| Crystal | Symmetry | Functional | Result |
|---|---|---|---|
| Mg2HgZnS4 | I-42m, tetragonal | DFT-r2SCAN | bulk modulus B0 63 GPa |
| Mg3HfPt2 | Pmc21, orthorhombic | DFT-r2SCAN | average net Bader charge per Mg atom 1.54 e; average net Bader charge per Hf atom 1.67 e; average net Bader charge per Pt atom -3.15 e |
| Rh2CuZn3 | Cmmm | DFT-r2SCAN | distance between the nearest rhodium and zinc atoms 2.51 Å; distance between the nearest copper and zinc atoms 2.57 Å |
| InTiS2 | C2/m, monoclinic | DFT-r2SCAN | main component Vzz of the EFG tensor at In 12.4 ×10²¹ V/m²; (Vxx − Vyy)/Vzz at the In site 0.72; magnitude of CQ(In) 232 MHz; In NQR frequency ν_NQR (highest line) 36.9 MHz; main component Vzz of the EFG tensor at Ti -2.01 ×10²¹ V/m²; (Vxx − Vyy)/Vzz at the Ti site 0.24 |
| Fe2P2O7 (iron(II) pyrophosphate) | C2/m, monoclinic | r2SCAN+U | m*h (3° off [101]) 16 m_0 |
| linarite (PbCu(SO4)(OH)2) | - | r2SCAN+U+rVV10 | H 1s orbital occupancy per atom 0.3; DOS-weighted average of E − E_VBM over occupied H 1s states -6.79 eV; S 3p orbital occupancy per atom 1.2; DOS-weighted average of E − E_VBM over occupied S 3p states -7.17 eV; O 2p orbital occupancy per atom 4.9; DOS-weighted average of E − E_VBM over occupied O 2p states -3.99 eV |
| SrBiGaO4 | Cmcm, orthorhombic | r2SCAN shifted to the HSE06 gap+SOC | threshold energy for direct absorption of 1 per micrometer 3.28 eV; theoretical energy difference ΔE (absorption onset minus band gap) 0.70 eV; threshold energy for direct absorption of 10 per micrometer 3.51 eV; linear absorption coefficient (direct transitions, 589 nm) 0.00 per μm; ideal PCE at 0.5 μm absorber thickness (direct transitions only) 1.9 % |
| S (sulphur) | C2, monoclinic | r2SCAN+rVV10 | electron effective mass me* at 17° from c 0.71 m_0; mn* at 17° to the bc-plane normal 1.9 m_0; b-axis electron effective mass 2.2 m_0 |
| TaGeSi | P3212, trigonal | DFT-r2SCAN | free-carrier plasma energy without interband screening 3.65 eV; lowest principal unscreened plasma frequency 3.45 eV; lowest plasmon excitation energy 20.30 eV; fraction of incident sunlight absorbed by an opaque specimen 48 %; VLT (10 nm film) 14 %; hyperbolic spectral bandwidth Δ(ħω) 0.00 eV |
| PaOSeCl | R3m, rhombohedral | r2SCAN+rVV10 | conduction-band effective mass parallel to the ab plane 10 m_0; electron effective mass along [001] 49 m_0 |
| K2PtBr6 | C2/m | r2SCAN+rVV10 shifted to the HSE06 gap | theoretical energy difference ΔE (absorption onset minus band gap) 0.33 eV; threshold energy for direct absorption of 10 per micrometer 2.85 eV; linear absorption coefficient (direct transitions, 589 nm) 0.00 per μm; ideal PCE at 0.5 μm absorber thickness (direct transitions only) 10.8 % |
| AlNbBr8 | Cmcm, orthorhombic | r2SCAN+rVV10 | density 3.99 g/cm^3 |